With r2SCAN-D4/SMD//B3LYP-D4 with no outer waters, we obtain for the aqueous equilibrium [Y(H2O)8]³⁺ + C3H2O4²⁻ ⇌ [Y(C3H2O4)(H2O)5]⁺ + 3 H2O (ligand, in any protonation state: malonate) (remark: the same calculation in ωB97M-V/SMD missed its lab check; the method's mean absolute error on like measurements is 8.8 log units) a log10 of the binding constant at 25 °C of 14.6.
Calculations on the aqueous equilibrium [Cu(CN)3]²⁻ + CN⁻ ⇌ [Cu(CN)4]³⁻ (ligand, in any protonation state: cyanide) with ωB97M-V/SMD//B3LYP-D4 with 12 explicit outer waters (remark: this method missed its lab check; the method's mean absolute error on like measurements is 1.8 log units) yield a log10 of the binding constant at 25 °C of 0.5 and a standard Gibbs energy of reaction at 25 °C of -2.7 kJ/mol.